DFT results

Q: What does r2SCAN+rVV10 give for C4N5S3 in P-1, #2?
A: The stiffness matrix element C45 is 1.4 GPa, the stiffness matrix element C46 is 2.3 GPa and the stiffness matrix element C56 is 1.3 GPa.

Q: What does r²SCAN give for δ-ZnAu2C4N4?
A: The stiffness matrix element C46 is 2.6 GPa.

Q: What does r2SCAN+U give for Mn4Cu3SrO12 in Im-3, #204?
A: The stiffness matrix element C11 is 416 GPa, the stiffness matrix element C12 is 111 GPa and the stiffness matrix element C44 is 116 GPa.

Q: What does r²SCAN give for MoNb2Ge6 in C222, #21?
A: The stiffness matrix element C44 is 119 GPa, the stiffness matrix element C55 is 118 GPa and the stiffness matrix element C66 is 115 GPa.

Q: What does r²SCAN give for Y2Ta2C3 in C2/m?
A: The stiffness matrix element C11 is 322 GPa, the stiffness matrix element C12 is 102 GPa, the stiffness matrix element C13 is 80.0 GPa, the stiffness matrix element C22 is 285 GPa, the stiffness matrix element C23 is 80.1 GPa and the stiffness matrix element C33 is 281 GPa.

Q: What does r²SCAN give for Nd(OH)3 in P63/m?
A: The stiffness matrix element C11 is 105 GPa, the stiffness matrix element C12 is 43.0 GPa, the stiffness matrix element C13 is 52.7 GPa, the stiffness matrix element C33 is 161 GPa and the stiffness matrix element C44 is 17.8 GPa.

Q: What does r²SCAN give for Mn8WNb3 in P3m1, #156?
A: The stiffness matrix element C11 is 261 GPa, the stiffness matrix element C12 is 33.5 GPa, the stiffness matrix element C13 is 53.8 GPa, the stiffness matrix element C33 is 275 GPa, the stiffness matrix element C44 is 96.8 GPa and the stiffness matrix element C14 is -0.6 GPa.

Task: estimate the r2SCAN+U result for CrYF5 in P21/c, #14.
Answer: stiffness matrix element C11 63.7 GPa, stiffness matrix element C12 25.2 GPa, stiffness matrix element C13 12.2 GPa, stiffness matrix element C22 27.4 GPa, stiffness matrix element C23 8.7 GPa and stiffness matrix element C33 71.8 GPa

Task: estimate the r²SCAN result for Rh2WO6 in P42/mnm.
Answer: stiffness matrix element C11 296 GPa, stiffness matrix element C12 254 GPa, stiffness matrix element C13 198 GPa, stiffness matrix element C33 415 GPa, stiffness matrix element C44 101 GPa and stiffness matrix element C66 243 GPa

Task: estimate the r²SCAN result for CuCoSc in Imma, #74.
Answer: stiffness matrix element C11 194 GPa, stiffness matrix element C12 84.9 GPa, stiffness matrix element C13 107 GPa, stiffness matrix element C22 249 GPa, stiffness matrix element C23 74.1 GPa and stiffness matrix element C33 168 GPa

Q: What does r2SCAN+U give for VLaF5 in C2/c, #15?
A: The stiffness matrix element C44 is 23.6 GPa, the stiffness matrix element C55 is 58.2 GPa, the stiffness matrix element C66 is 11.2 GPa, the stiffness matrix element C15 is 61.8 GPa, the stiffness matrix element C25 is -22.9 GPa and the stiffness matrix element C35 is -22.6 GPa.

Task: estimate the r2SCAN+rVV10 result for CmAs in Fm-3m, #225.
Answer: stiffness matrix element C11 191 GPa, stiffness matrix element C12 19.9 GPa and stiffness matrix element C44 37.3 GPa